formula	symmetry	case	theory	remark	result	experiment
Ga2Al6N5P3	Cm	-	r2SCAN-L	-	density of states within about 0.4 eV of the Fermi level 0.065 states/eV per atom	-
Pt₃La₂As	Fmmm	P at the As position, sublattice concentration 1/6	vdW-DF2	-	density of states within about 0.4 eV of the Fermi level 0.487 states/eV per atom	-
ULiN₂	I4₁/amd	C at the N position, sublattice concentration 1/16	r2SCAN meta-GGA	-	density of states within about 0.4 eV of the Fermi level 0.304 states/eV per atom; spin polarisation near the Fermi level 97.54 %; net spin moment of the cell 7 μB; largest spin moment on one atom 1.050 μB	-
CaRuZn	C2/m	-	GGA-PBEsol	-	density of states within about 0.4 eV of the Fermi level 0.616 states/eV per atom	-
YCa₂SrSe₄	P2/m	neutral Ca-on-Se antisite defect (next to 3 Ca, 2 Sr and 1 Y), supercell size: 32 atoms	GGA-PBEsol	-	density of states within about 0.4 eV of the Fermi level 0.399 states/eV per atom	-
ordered NbWS₃.₅Te₀.₅	P3m1	Sc at the W position (site 2 of 2), sublattice concentration 1/6	rVV10	-	density of states within about 0.4 eV of the Fermi level 0.556 states/eV per atom	-
ThCr2Si2-type Ba122	-	-	r2SCAN meta-GGA	-	density of states within about 0.4 eV of the Fermi level 0.751 states/eV per atom	-
CaPd4Ga6	P-6m2	Al substituting for Ga (11-fold site), 8.33% Al	r2SCAN+D3(BJ)-ATM	-	density of states within about 0.4 eV of the Fermi level 0.325 states/eV per atom	-
Al₃Cu₄Ag	Pmma	Pb at the Ag position, sublattice concentration 1/4	WC	-	density of states within about 0.4 eV of the Fermi level 0.236 states/eV per atom	-
A15 trichromium silicide	-	Cd at the Cr position, sublattice concentration 1/24	rev-vdW-DF2	-	density of states within about 0.4 eV of the Fermi level 0.771 states/eV per atom	-
Cr₆LaS₈	R-3	neutral vacant Cr site, supercell size: 30 atoms	EV93	doubtful: the run may have ended in a false, metastable or unconverged electronic or spin state	density of states within about 0.4 eV of the Fermi level 0.474 states/eV per atom; spin polarisation near the Fermi level 2.55 %; net spin moment of the cell 5.925 μB; largest spin moment on one atom 2.118 μB	-
MoNb₂N₃	P-6m2	O at the N position (site 2 of 3), sublattice concentration 1/24	r2SCAN+SOC	-	density of states within about 0.4 eV of the Fermi level 0.434 states/eV per atom	-
Sc₄SbTeS₃	Cm	-	DFT-LDA	-	density of states within about 0.4 eV of the Fermi level 0.339 states/eV per atom	-
TiHf₂Te₆	-	neutral vacant Te site (next to 3 Hf) in a sheet, supercell size: 27 atoms	HSEsol	-	density of states within about 0.4 eV of the Fermi level 0.386 states/eV per atom	-
Cu₃MgBa₂Sb₄	C222	-	DFT-LDA	-	density of states within about 0.4 eV of the Fermi level 0.174 states/eV per atom	-
Cr5Ir	P4/mmm	neutral Cr vacancy (14-fold site), 24-atom cell	SCAN+rVV10	doubtful	density of states within about 0.4 eV of the Fermi level 0.612 states/eV per atom; spin polarisation near the Fermi level 57.25 %; net spin moment of the cell 6.35 μB; largest spin moment on one atom 2.181 μB	-
YFe4P12	Im-3	Se substituting for P, 4.17% Se	HSE06 hybrid DFT	-	density of states within about 0.4 eV of the Fermi level 0.165 states/eV per atom	-
RuCu5	Pm	-	HSE06 hybrid DFT	-	density of states within about 0.4 eV of the Fermi level 0.294 states/eV per atom	-
VMnRbBr₆	P312	neutral interstitial vanadium, supercell size: 27 atoms	HSE06 hybrid DFT	doubtful: the run may have ended in a false, metastable or unconverged electronic or spin state	density of states within about 0.4 eV of the Fermi level 0.151 states/eV per atom	-
eta-Fe₅Si₃	-	-	DFT-LDA	-	density of states within about 0.4 eV of the Fermi level 0.956 states/eV per atom; spin polarisation near the Fermi level -40.80 %; largest spin moment on one atom 1.776 μB	ordered moment = 1.05 μB (Mn5Si3 type, for Fe, one of two inequivalent Fe sites)
GaInZnPd₄Sc	Immm	-	optB88-vdW	-	density of states within about 0.4 eV of the Fermi level 0.374 states/eV per atom	-
Hf₂Mg₃	R-3m	neutral vacant Mg site (next to 12 Mg), supercell size: 35 atoms	r2SCAN meta-GGA	-	density of states within about 0.4 eV of the Fermi level 0.559 states/eV per atom	-
Ag₅Pt₃	P4/mmm	-	DFT-LDA	doubtful	density of states within about 0.4 eV of the Fermi level 0.743 states/eV per atom	-
Ni₂Pt₂Co	I4mm	Pb at the Pt position (next to 4 Co, 4 Ni and 4 Pt), sublattice concentration 1/10	r2SCAN+rVV10	-	density of states within about 0.4 eV of the Fermi level 0.919 states/eV per atom; spin polarisation near the Fermi level -62.91 %; net spin moment of the cell 20.53 μB; largest spin moment on one atom 2.090 μB	-